1. kotulskite (PdTe), Hf_Pd defect, 1 in every 16 substituted: r2SCAN meta-GGA substitutional energy -0.83 eV
2. TaSi2 (space group P3112), Ca substituting for Ta, 1 in 9: r2SCAN meta-GGA substitutional energy 2.93 eV
3. CaPt4Ga6 (space group P-6m2), Pd substituting for Pt (10-fold site), 1 in 12: r2SCAN+rVV10 (remark: doubtful: it includes the strain energy of another functional's geometry) substitutional energy 0.41 eV
4. trigonal ordered In₀.₅Al₁.₅BP₃ (space group P3m1, #156), Si_Al defect (site 1 of 3), 1 in every 9 substituted: vdW-DF2 substitutional energy 2.11 eV
5. monoclinic Mg₃Cd₃S₅Se (space group Pm, #6), Ag_Mg defect (site 3 of 3), 1 in every 6 substituted: DFT (PBEsol) substitutional energy 3.61 eV
6. orthorhombic MgSiN₂, Na_Mg defect, 1 in every 8 substituted: DFT (PBEsol) substitutional energy 3.46 eV
7. rhombohedral Zr₂PdAl₃ (space group R3̄m, #166), Ta_Zr defect, 1 in every 8 substituted: DFT (PBEsol) substitutional energy 0.81 eV
8. monoclinic Ti₃VSi₈ (space group C2, #5), Bi_Si defect (site 5 of 6), 1 in every 24 substituted: r2SCAN meta-GGA substitutional energy 3.34 eV
9. TaIr3Al2 (space group P4/mmm), In substituting for Al, 1 in 8: r2SCAN meta-GGA substitutional energy 2.59 eV
10. Ir4Zn3Si (space group I4/mmm), In substituting for Zn (14-fold site), 1 in 12: r2SCAN+D3(BJ)+SOC (remark: doubtful: it includes the strain energy of another functional's geometry) substitutional energy 0.48 eV
11. CaNi4B (space group P6/mmm), Ga substituting for B, 1 in 6: DFT-LDA (remark: doubtful: it includes the strain energy of another functional's geometry) substitutional energy 1.52 eV
12. tetragonal Nb₂Pd (space group P4/nmm, #129), substitutional vanadium on the niobium site (next to 13 Nb and 1 Pd), 1 in every 16 substituted: HSE06 hybrid DFT substitutional energy 0.22 eV
13. Cu3Sn (space group P63/mmc), Ta substituting for Sn, 1 in 6: r2SCAN meta-GGA (remark: doubtful) substitutional energy 1.33 eV
14. tetragonal ordered Cd₀.₅Zn₀.₅Se₀.₂₅Te₀.₇₅ (space group P4̄m2, #115), Cl_Te defect (next to 2 Cd and 2 Zn), 1 in every 12 substituted: HSE06 hybrid DFT substitutional energy 0.83 eV
15. wolframite InNbO₄, Pb_Nb defect, 1 in every 4 substituted: r2SCAN+rVV10 (remark: doubtful: it includes the strain energy of another functional's geometry) substitutional energy 9.24 eV
16. tetragonal MgCd₅Te₆ (space group P4̄m2, #115), Cl_Te defect (site 1 of 3), 1 in every 12 substituted: DFT (PBEsol) substitutional energy 0.37 eV
17. cubic Ti₃Pt (space group Pm3̄n, #223), Ir_Pt defect, 1 in every 8 substituted: N12 substitutional energy 0.19 eV
18. tetragonal In₂CuMnS₄ (space group I4̄2m, #121), Tl_In defect, 1 in every 8 substituted: MACE-MPA-0 (machine-learned potential) substitutional energy 0.17 eV
19. tetragonal SrMg₄Ge₃ (space group P4/mmm, #123), K_Sr defect, 1 in every 4 substituted: r2SCAN meta-GGA substitutional energy 1.19 eV
20. cubic ZnSn₂ (space group Fm3̄m, #225), Hg_Zn defect, 1 in every 8 substituted: DFT-LDA substitutional energy 0.04 eV
21. monoclinic NbAs₂ (space group C2/m, #12), Zr_Nb defect, 1 in every 16 substituted: DFT (PBEsol) substitutional energy -0.46 eV
22. NbVC (space group P3m1), P substituting for C (next to 6 V), 1 in 12: PET-MAD-S 1.6 (machine-learned potential) substitutional energy 0.71 eV
23. ZnAlNO (space group Pca21), As substituting for N, 1 in 8: DFT-LDA (remark: doubtful: it includes the strain energy of another functional's geometry) substitutional energy 4.34 eV
24. BaAg2GeSe4 (space group I222), Sn substituting for Ge, 1 in 4: r2SCAN meta-GGA substitutional energy -0.14 eV